Simulation summary

COH* → CO* + H* on Rh(211) by optB88-vdW//rev-vdW-DF2 (remark: the same calculation in rev-vdW-DF2 missed its lab check) -> activation barrier from the adsorbed reactant 0.30 eV
reaction Mo(N(CH3)2)4* → Mo(CH3NCH2)(N(CH3)2)3* + H* on Mo(110) precovered with 1.7 N(CH3)2 per nm², periodic surface cell of 1.75 square nanometres by r²SCAN+rVV10//rev-vdW-DF2 (remark: the same calculation in rev-vdW-DF2 missed its lab check on clean surfaces' barriers) -> activation barrier from the adsorbed reactant 0.42 eV, energy of the transition state relative to the gas-phase reactant -3.56 eV, energy of the transition state less that on the clean surface, both relative to the gas 0.40 eV